Computed values

With r²SCAN, we obtain for an O vacancy near the interface of amorphous Al2O3 on amorphous In3GaZn2O8 (0.4 Å into the amorphous Al2O3 from interface 2, at a site bonded to 2 Al + 2 Zn, Fermi level at the VBM of amorphous In3GaZn2O8, against O2 molecules) (remark: one site in one model; not checked against measurements) a formation energy (q = +1) of 4.26 eV and a formation energy (q = 0) of 5.58 eV. Calculations on adsorbed PFO on Rh(111) with rev-vdW-DF2 (remark: this method missed its lab check) yield a formation energy ΔE$_f$ with respect to gaseous H$_2$O, PH$_3$, HF and H$_2$ of -2.50 eV. With HISS, we obtain for O at an interstitial site in amorphous In-Ga-Zn oxide (In:Ga:Zn = 4:2:3 at. ratio) (at a site where it rests at charge 0 as a peroxide ion, with O bonded to Ga at 1.89 Å, Zn at 2.09 Å, and O bonded to Ga at 2.05 Å, Zn at 2.25 Å, In at 2.40 Å, Fermi level at the conduction band minimum, against ½O2) (remark: a learned potential made the glass; not checked against measurements, and a related check on crystals missed; a single hole may be bound too weakly; one site in one model) a defect formation energy, q = -1 of 0.61 eV. Calculations on CH$_3$C(CH)O adsorbed on the Ni/Si-terminated NiSi(111) surface with rev-vdW-DF2 (remark: this method missed its lab check) yield an E$_{form}$ (ref. CH$_4$(g), H$_2$O(g), H$_2$(g)) of 1.61 eV. Calculations on CH$_2$CH(O)CH$_2$NC adsorbed on Ni-terminated δ-Ni$_2$Si(100) (axes b < a < c) with RPBE//rev-vdW-DF2 (remark: the same calculation in rev-vdW-DF2 missed its lab check) yield a formation energy ΔE$_f$ with respect to gaseous CH$_4$, NH$_3$, H$_2$O and H$_2$ of 6.53 eV. With HSE06 (relaxed in HSE06), we obtain for O at an interstitial site in amorphous In-Ga-Zn oxide (In:Ga:Zn = 1:4:1 at. ratio) (at a site where it rests at charge 0 as a peroxide ion, with O bonded to Ga at 1.85 Å, and O bonded to Ga at 1.87 Å, Ga at 2.26 Å, Fermi level at the conduction band minimum, against ½O2) (remark: a learned potential made the glass; not checked against measurements, and a related check on crystals missed; one site in one model; includes a lasting rearrangement of the glass; a lower form of another sort isn't counted) a defect formation energy, q = -1 of 0.12 eV. Calculations on an H interstitial defect near the Al$_2$O$_3$–GaN(0001) interface (0.6 Å into the amorphous Al2O3 from interface 1, the Ga face, (0001), of GaN against Al2O3, bonded to 1 O at charge +1, bonded to 1 Al at charge -1, Fermi level at the VBM of GaN, against H2 molecules) with HSE06 (remark: one site in one model; its depth differs with its charge; not checked against measurements) yield a formation energy (q = +1) of -2.19 eV and a formation energy (q = -1) of 3.80 eV. Calculations on adsorbed CH$_3$CHC on Co(0001) with RPBE//rev-vdW-DF2 (remark: the same calculation in rev-vdW-DF2 missed its lab check) yield a ΔE$_{form}$ (ref. CH$_4$(g) and H$_2$(g)) of 3.54 eV. Calculations on F_O in a-InGaZnO$_4$ (O site with Ga–O = 2.02 Å and In–O = 2.11, 2.16, 2.29 Å before defect formation, E$_F$ = E$_{CBM}$, chemical potentials from ½F$_2$ and ½O$_2$) with DD-PBE0 (remark: a learned potential made the glass; not checked against measurements; one site in one model) yield a defect formation energy, q = +1 of -0.61 eV and a defect formation energy, q = -1 of 1.53 eV. With RPBE//rev-vdW-DF2, we obtain for the Ru(10$\bar{1}$5) surface with adsorbed Ru(CH$_3$C(CH)C(CH$_2$)CH$_3$) (remark: the same calculation in rev-vdW-DF2 missed its lab check) a ΔE$_f$ (vs. Ru(s), CH$_4$(g), H$_2$(g)) of 5.90 eV. With r²SCAN+rVV10//rev-vdW-DF2, we obtain for adsorbed CH$_3$NHCH$_2$C on Ni(111) (remark: the same calculation in rev-vdW-DF2 missed its lab check) an E$_{form}$ (ref. CH$_4$(g), NH$_3$(g), H$_2$(g)) of 2.93 eV. With RPBE//rev-vdW-DF2, we obtain for cyclo[CCCHCHCH] adsorbed on Si-terminated C49-TiSi2(021) (axes a < c < b) (remark: the same calculation in rev-vdW-DF2 missed its lab check) a ΔE$_{form}$ (ref. CH$_4$(g) and H$_2$(g)) of 7.15 eV.